DFT results

When B2NP [R3m] (+1.5% biaxial strain in the (0001) plane) is calculated with PBE, the energy difference ΔE with respect to the unstrained lattice is 5.943 meV per atom and the mean in-plane normal stress in the tension-positive convention is 7.151 GPa. When ReMoO6 [P4/mmm] ((001) plane strained biaxially by +2%) is calculated with PBEsol, the DOS within ~0.2 eV of EF is 0.165 states/eV per atom and the mean in-plane normal stress in the tension-positive convention is 11.81 GPa. We ran PBEsol on Mn2CoFe [P4/mmm] (remark: without LO-TO splitting) and found that its highest Γ-point phonon frequency is 310 1/cm. When Ge3Si3N8 [P-6] (+1.5% biaxial strain in the (0001) plane) is calculated with PBE, the average volume per atom is 11.9 Å³/atom.